Simulation summary

Hg$_{3}$SeS$_{2}$ (space group Cc), temperature: 300
functional: HSE06
HSE06-BTE ratio of four-phonon to total scattering for heat-conducting modes at T = 300 K: 45.0 %
Λ$_{50}$ at 300 K (phonon BTE, HSE06): 15.2 nm

nickel sulfate (NiSO$_{4}$) (space group Pnma), temperature: 300
functional: HSE06
HSE06-BTE ratio of four-phonon to total scattering for heat-conducting modes at T = 300 K: 16.7 %
Λ$_{50}$ at 300 K (phonon BTE, HSE06): 9.3 nm

Sn5Se7 (space group C2/m)
functional: HSE06+D3
HSE06-BTE ratio of four-phonon to total scattering for heat-conducting modes at T = 300 K: 7.4 %
Λ$_{50}$ at 300 K (phonon BTE, HSE06): 5.9 nm
Δκ$_{L}$/κ$_{L}$ from natural to isotopically pure composition (HSE06, 300 K): 0.6 %

FeCuO$_{3}$ (space group R$\bar{3}$), temperature: 300
functional: HSE06
HSE06-BTE ratio of four-phonon to total scattering for heat-conducting modes at T = 300 K: 4.2 %
Λ$_{50}$ at 300 K (phonon BTE, HSE06): 60.5 nm

InAlSe2 (space group I4/mcm), temperature: 300
functional: HSE06
HSE06-BTE ratio of four-phonon to total scattering for heat-conducting modes at T = 300 K: 27.6 %
Λ$_{50}$ at 300 K (phonon BTE, HSE06): 4.7 nm

rhombohedral bismuth ferrite, temperature: 300
functional: HSE06
HSE06-BTE ratio of four-phonon to total scattering for heat-conducting modes at T = 300 K: 18.0 %
Λ$_{50}$ at 300 K (phonon BTE, HSE06): 33.2 nm